According to HSE06, Al5Cu3 [Fmm2] (lattice parameters set to Ag3Al5 values) has a near-Fermi-level density of states (DOS, window half-width ≈ 0.2 eV) of 0.287 states/eV per atom.
At the r2SCAN+SOC level, SnTaBa2O6 [P4/mmm] (uniaxially strained by +1.5% along [110]) shows a near-Fermi-level density of states (DOS, window half-width ≈ 0.2 eV) of 0.100 states/eV per atom, an elastic strain energy of 2.218 meV per atom and a uniaxial stress (tension positive) of 3.266 GPa.
According to vdW-DF2, YAl2Ge2 [P-3m1] has a near-Fermi-level density of states (DOS, window half-width ≈ 0.2 eV) of 0.328 states/eV per atom.
According to optPBE-vdW, BaAuSi [Pmma] (remark: doubtful) has a near-Fermi-level density of states (DOS, window half-width ≈ 0.2 eV) of 0.402 states/eV per atom.
According to rVV10, 1T-PtSe2 [P-3m1] (uniaxially strained by +1.5% along [11-20]) has a near-Fermi-level density of states (DOS, window half-width ≈ 0.2 eV) of 0.274 states/eV per atom, a mean Fermi velocity ⟨vF⟩ of 3.980 10⁵ m/s, an elastic strain energy of 1.738 meV per atom and a uniaxial stress (tension positive) of 1.692 GPa.
At the SCAN+rVV10 level, Mo4NbW [P-3m1] (remark: doubtful) shows a near-Fermi-level density of states (DOS, window half-width ≈ 0.2 eV) of 0.493 states/eV per atom.
At the PBEsol level, VTi2Si2 [P4/mbm] (uniaxially strained by +0.5% along [110]) shows a near-Fermi-level density of states (DOS, window half-width ≈ 0.2 eV) of 0.542 states/eV per atom, an elastic strain energy of 0.306 meV per atom and a uniaxial stress (tension positive) of 1.359 GPa.
According to PBEsol, W3NbRh2 [Fmm2] has a near-Fermi-level density of states (DOS, window half-width ≈ 0.2 eV) of 1.012 states/eV per atom, an intraband plasma frequency ωp (isotropic average) of 3.866 eV and a ρ0λ averaged over transport directions of 10.99 10⁻¹⁶ Ω m².
According to HSE06, SnScAl2 [P4/mmm] (lattice parameters set to Mg2ScSn values) has a near-Fermi-level density of states (DOS, window half-width ≈ 0.2 eV) of 0.548 states/eV per atom.
At the WC level, Pb3Ge5 [Amm2] (+2.25% equibiaxial strain in (010)) shows a near-Fermi-level density of states (DOS, window half-width ≈ 0.2 eV) of 0.253 states/eV per atom.
According to SOGGA, ZnLa2N2 [I4/mmm] (on the lattice of MgLa2N2) has a near-Fermi-level density of states (DOS, window half-width ≈ 0.2 eV) of 0.299 states/eV per atom.
At the HSEsol level, ZnCuY [C2/m] shows a near-Fermi-level density of states (DOS, window half-width ≈ 0.2 eV) of 0.526 states/eV per atom.
At the r2SCAN+SOC level, TiMn2Mg2 [I4/mmm] (remark: doubtful) shows a near-Fermi-level density of states (DOS, window half-width ≈ 0.2 eV) of 0.587 states/eV per atom, a largest atomic spin magnetic moment of 3.615 μ_B and a largest single-atom μ_orb (magnitude) of 0.011 μ_B.
According to r2SCAN, Co3WTi4 [P4/mmm] has a near-Fermi-level density of states (DOS, window half-width ≈ 0.2 eV) of 0.893 states/eV per atom.
At the LAK level, AgTi [Pmma] (+1.2% equibiaxial strain in (010)) shows a near-Fermi-level density of states (DOS, window half-width ≈ 0.2 eV) of 0.685 states/eV per atom, a mean Fermi velocity ⟨vF⟩ of 4.051 10⁵ m/s, a spin polarisation near the Fermi level of 0.06 % and a largest atomic spin magnetic moment of 1.037 μ_B.
At the HSE06 level, TiWMoSi6 [Fmm2] shows a near-Fermi-level density of states (DOS, window half-width ≈ 0.2 eV) of 0.246 states/eV per atom.
At the PBEsol level, SnPt2Y [Fm-3m] shows a near-Fermi-level density of states (DOS, window half-width ≈ 0.2 eV) of 0.494 states/eV per atom, a mean Fermi velocity ⟨vF⟩ of 7.227 10⁵ m/s, an intraband plasma frequency ωp (isotropic average) of 6.025 eV and a ρ0λ averaged over transport directions of 10.44 10⁻¹⁶ Ω m².
According to optPBE-vdW, TiN [Pm-3m] has a near-Fermi-level density of states (DOS, window half-width ≈ 0.2 eV) of 0.888 states/eV per atom.
According to BLYP, AuPd4Hf [F-43m] has a near-Fermi-level density of states (DOS, window half-width ≈ 0.2 eV) of 0.470 states/eV per atom.
According to PBEsol, Ca2PtGaO6 [R-3] (at 16 GPa) has a near-Fermi-level density of states (DOS, window half-width ≈ 0.2 eV) of 0.472 states/eV per atom.
At the LAK level, Pt2BaAs [I-42d] (under 1.5 GPa) shows a near-Fermi-level density of states (DOS, window half-width ≈ 0.2 eV) of 0.262 states/eV per atom.
According to HSE06, In4NAs2P [R3m] has a near-Fermi-level density of states (DOS, window half-width ≈ 0.2 eV) of 0.054 states/eV per atom.
At the BEEF-vdW level, Y3RuZn2 [P4/mmm] shows a near-Fermi-level density of states (DOS, window half-width ≈ 0.2 eV) of 0.832 states/eV per atom, an isotropic shear modulus μ (Hill approximation) of 35.12 GPa, a VRH Young's modulus of 90.71 GPa, an elastic stiffness c11 of 121.1 GPa, an elastic stiffness c12 of 55.17 GPa and an elastic stiffness c13 of 52.65 GPa.
At the r2SCAN+SOC level, GaZnTi2 [P4/mmm] shows a near-Fermi-level density of states (DOS, window half-width ≈ 0.2 eV) of 0.828 states/eV per atom and a mean Fermi velocity ⟨vF⟩ of 3.208 10⁵ m/s.